compound  symmetry  system  functional  result
La2BiO2  I4/mmm  -  r²SCAN  N(E) within ~0.2 eV of EF 0.154 states/eV per atom
Ca2Pt3Rh  R-3m  -  r²SCAN+SOC  N(E) within ~0.2 eV of EF 0.369 states/eV per atom
Fe5S4  I4/m, tetragonal  -  r²SCAN  N(E) within ~0.2 eV of EF 0.561 states/eV per atom; degree of spin polarisation around EF -31.89 %; maximum site-projected spin moment 3.232 Bohr magnetons
NbTi2SiC4  P3m1, trigonal  -  OFR2  N(E) within ~0.2 eV of EF 0.313 states/eV per atom
ZnRh2In  Fm-3m, cubic  on the lattice of LiRh2In  r²SCAN  N(E) within ~0.2 eV of EF 0.306 states/eV per atom
Bi2SeS  R3m  -  HSE06  N(E) within ~0.2 eV of EF 0.317 states/eV per atom; Fermi-surface average of vF 7.938 10⁵ m/s
Hf3CN2  P-62m  -  r²SCAN+D3(BJ)-ATM  N(E) within ~0.2 eV of EF 0.633 states/eV per atom
Co2RuSi2  I4/mmm, tetragonal  +1% biaxial strain in the (001) plane  r²SCAN+SOC  N(E) within ~0.2 eV of EF 1.147 states/eV per atom
MgZr2Ge  P4/mmm, tetragonal  -  HSE06  N(E) within ~0.2 eV of EF 0.652 states/eV per atom; Fermi-surface average of vF 4.343 10⁵ m/s; modulus of rigidity (Hill average) 48.50 GPa; Young's modulus (Voigt–Reuss–Hill average) 124.9 GPa; elastic constant C11 139.1 GPa; elastic constant C12 77.58 GPa
MnIr2  Cmmm, orthorhombic  -  r²SCAN  N(E) within ~0.2 eV of EF 0.935 states/eV per atom; degree of spin polarisation around EF 55.05 %; maximum site-projected spin moment 3.458 Bohr magnetons
SiAs  I4mm, tetragonal  -  r²SCAN+rVV10  N(E) within ~0.2 eV of EF 0.192 states/eV per atom; Fermi-surface average of vF 15.84 10⁵ m/s; isotropically averaged Drude plasma energy 8.158 eV; in-plane Drude plasma frequency 9.730 eV; unscreened plasma frequency along c 3.206 eV; mean ρ0 × λ over crystal directions 11.49 10⁻¹⁶ Ω m²
Sr2NiGe  R3m, rhombohedral  -  OFR2  N(E) within ~0.2 eV of EF 0.881 states/eV per atom; Fermi-surface average of vF 2.542 10⁵ m/s
Y2C  P-3m1, trigonal  -  r²SCAN+D3(BJ)-ATM  N(E) within ~0.2 eV of EF 0.855 states/eV per atom; Fermi-surface average of vF 2.304 10⁵ m/s; isotropically averaged Drude plasma energy 2.573 eV; in-plane Drude plasma frequency 2.790 eV; unscreened plasma frequency along c 2.071 eV; mean ρ0 × λ over crystal directions 19.29 10⁻¹⁶ Ω m²
Cu5InTe  P4/mmm  on the lattice of Ni5InTe  r²SCAN+rVV10  N(E) within ~0.2 eV of EF 0.254 states/eV per atom
Zr2RuIn  P4/mmm, tetragonal  at 16 GPa  vdW-DF2  N(E) within ~0.2 eV of EF 0.883 states/eV per atom; Fermi-surface average of vF 2.551 10⁵ m/s
C15 NbCo2  Fd-3m, cubic  +2% biaxial strain in the (001) plane  SCAN  N(E) within ~0.2 eV of EF 1.519 states/eV per atom
AgCuGa4  P4/mmm, tetragonal  -  rMGGAC  N(E) within ~0.2 eV of EF 0.282 states/eV per atom
SrLaNi4  F-43m  -  vdW-DF2  N(E) within ~0.2 eV of EF 0.913 states/eV per atom
TiSnS3Se  Pm  -  SCAN  N(E) within ~0.2 eV of EF 0.167 states/eV per atom
ScLiGaAl  Pmmm  -  r²SCAN  N(E) within ~0.2 eV of EF 0.451 states/eV per atom; Fermi-surface average of vF 5.531 10⁵ m/s
BaLaNi2As2  P-3m1, trigonal  -  LDA  N(E) within ~0.2 eV of EF 0.442 states/eV per atom
W4Cr  I4/m, tetragonal  -  LDA  N(E) within ~0.2 eV of EF 0.569 states/eV per atom
PtRh2Ga  Cmmm  -  PBEsol  N(E) within ~0.2 eV of EF 0.761 states/eV per atom; Fermi-surface average of vF 4.751 10⁵ m/s; modulus of rigidity (Hill average) 111.1 GPa; Young's modulus (Voigt–Reuss–Hill average) 290.3 GPa; Poisson's ratio (Hill) 0.306; longitudinal wave speed cL in a polycrystal 5.331 km/s
L12 Pt3Ag  Pm-3m  +1.6% uniaxial strain along [001]  r²SCAN  N(E) within ~0.2 eV of EF 0.883 states/eV per atom; Fermi-surface average of vF 4.354 10⁵ m/s; total energy per atom referenced to zero strain 1.429 meV per atom; uniaxial stress (+ tensile, − compressive) 1.816 GPa